We ran DD-r²SCAN on Sc on the Al site in rhombohedral lanthanum aluminum oxide [R-3c] (charge-state-specific ground-state geometry) (remark: rough, as the host's stress is far from linear; not checked against measurements) and found that its pressure coefficient of the (+1/0) charge transition level with respect to the valence band edge is -5 meV/GPa and its linear pressure coefficient of E_CBM − ε(+1/0) is -3 meV/GPa.
When Pd at the (21-31) twin boundary in hcp Ru (areal solute density 1/0.93 nm⁻²) is calculated with RPBE (remark: the same calculation in r2SCAN missed its lab check), the lowest segregation energy, referenced to a substitutional site in bulk Ru (negative values favour segregation) is -0.52 eV.
When the transition state of the gas-phase ligand exchange WH3Br2 + SiH4 → WH4Br + SiH3Br (doublet path) is calculated with ωB97X-D3(BJ), the imag. freq. (abs. value) is 456 cm⁻¹, the length of the additional W-Si bond between the two reactants is 2.60 angstrom, the Mayer bond order of the additional W–Si bond between the two reactants is 0.60, the length of the additional H-Si bond between the two reactants is 2.09 angstrom, the Mayer bond order of the additional H–Si bond between the two reactants is 0.16 and the Hirshfeld charge of the first reactant fragment is 0.00 e.
When zirconium replacing aluminum at the pure edge (1/2)⟨110⟩ dislocation in aluminium (Al) [Fm-3m] (slip vector 1/2⟨110⟩ on (111), line sense along ⟨112⟩, one defect per 9.8 Å of dislocation length) is calculated with PBEsol, the shortest bond length of Zr at the dislocation core is 2.80 angstrom, the Löwdin charge on Zr at the dislocation core is 0.19 e, the separation between the most favourable binding site and the centre of the dislocation core is 2.8 angstrom and the excess Voronoi volume of its most stable site in the clean dislocation core is 8.0 %.